[DFT (PBE)] cubic NbN (Fm-3m), same cell size and shape as ZrN: density of states within about 0.2 eV of the Fermi level = 0.556 states/eV per atom, mean Fermi velocity = 7.448 10⁵ m/s
[DFT (PBE)] HfSi (Cmmm): density of states within about 0.2 eV of the Fermi level = 0.469 states/eV per atom
[rVV10] orthorhombic PtMnO4 (Cmmm): density of states within about 0.2 eV of the Fermi level = 0.332 states/eV per atom, spin polarisation near the Fermi level = 17.96 %, largest spin moment on one atom = 2.625 μB
[r2SCAN meta-GGA] HfIrGe2Si2 (C2), at 5 GPa: density of states within about 0.2 eV of the Fermi level = 0.468 states/eV per atom
[optB88-vdW] CsCl-type TaMo: density of states within about 0.2 eV of the Fermi level = 0.608 states/eV per atom
[DFT (PBE)] rhombohedral Hf2ZrNb2N5 (R-3m), (0001) biaxial strain, ε = -2%: density of states within about 0.2 eV of the Fermi level = 0.345 states/eV per atom, mean in-plane stress, positive in tension = -10.00 GPa
[r2SCAN+SOC] CuC2N2Se2, ultrathin sheet, same cell size and shape as CuC2N2S2: density of states within about 0.2 eV of the Fermi level = 0.397 states/eV per atom
[GFN1-xTB (tight binding)] orthorhombic SiC (Pmm2): density of states within about 0.2 eV of the Fermi level = 0.216 states/eV per atom
[PW91] trigonal WPbS2Se2 (P3m1): density of states within about 0.2 eV of the Fermi level = 0.596 states/eV per atom
[DFT (PBEsol)] cubic double perovskite Ba2CaOsO6 (remark: not the ground state): density of states within about 0.2 eV of the Fermi level = 0.521 states/eV per atom, spin polarisation near the Fermi level = 62.54 %, largest spin moment on one atom = 1.074 μB
[DFT (PBE)] TiMoN2 (R-3m): density of states within about 0.2 eV of the Fermi level = 0.535 states/eV per atom, mean Fermi velocity = 5.448 10⁵ m/s
[LDA+U] trigonal HgCoOSe (P3m1) (remark: not the ground state): density of states within about 0.2 eV of the Fermi level = 0.439 states/eV per atom, mean Fermi velocity = 5.356 10⁵ m/s, spin polarisation near the Fermi level = 12.06 %, largest spin moment on one atom = 2.337 μB
[DFT (PBE)] TiTa2W3 (P2/m), +1.2% biaxial strain in the (100) plane: density of states within about 0.2 eV of the Fermi level = 1.026 states/eV per atom, energy relative to the unstrained cell = 5.170 meV/atom, mean in-plane stress, positive in tension = 4.098 GPa
[DFT (PBE)] orthorhombic Ti5CN4 (Immm), [001] axis strained by -2.4%, remaining dimensions unchanged: density of states within about 0.2 eV of the Fermi level = 0.375 states/eV per atom, energy relative to the unstrained cell = 9.806 meV/atom, uniaxial stress, positive in tension = -13.47 GPa
[r2SCAN meta-GGA] antiperovskite Fe3GaN (Pm-3m): density of states within about 0.2 eV of the Fermi level = 0.649 states/eV per atom, spin polarisation near the Fermi level = -66.37 %, largest spin moment on one atom = 2.188 μB
[DFT (PBEsol)] TiSSe, sheet, +3% uniaxial strain in its plane, at right angles to a shortest lattice vector: density of states within about 0.2 eV of the Fermi level = 0.237 states/eV per atom, energy relative to the unstrained cell = 5.142 meV/atom, uniaxial stress, positive in tension = 1.875 N/m
[DFT (PBE)] orthorhombic MnPtCoNi5 (Pmmm): density of states within about 0.2 eV of the Fermi level = 1.241 states/eV per atom, spin polarisation near the Fermi level = -39.58 %, largest spin moment on one atom = 3.105 μB
[optB86b-vdW] PdNi3Si2 (P-3m1): density of states within about 0.2 eV of the Fermi level = 0.551 states/eV per atom
[WC] VZn3 (Pm-3m): density of states within about 0.2 eV of the Fermi level = 0.454 states/eV per atom, mean Fermi velocity = 3.837 10⁵ m/s
[rSCAN] cubic antiperovskite Cu3PdN: density of states within about 0.2 eV of the Fermi level = 0.094 states/eV per atom
[DFT (PBE)] trigonal HgSiBi2 (P3m1), 3 GPa: density of states within about 0.2 eV of the Fermi level = 0.501 states/eV per atom
[PW91] PtCu2 (Fm-3m) (remark: doubtful): density of states within about 0.2 eV of the Fermi level = 0.416 states/eV per atom, mean Fermi velocity = 3.074 10⁵ m/s
[r2SCAN meta-GGA] Ge5C3 (P3m1): density of states within about 0.2 eV of the Fermi level = 0.247 states/eV per atom
[DFT (PBE)] hexagonal TiAl (P-6m2), (0001) biaxial strain, ε = +3%: density of states within about 0.2 eV of the Fermi level = 1.390 states/eV per atom, mean Fermi velocity = 2.784 10⁵ m/s, energy relative to the unstrained cell = 15.59 meV/atom, mean in-plane stress, positive in tension = 4.874 GPa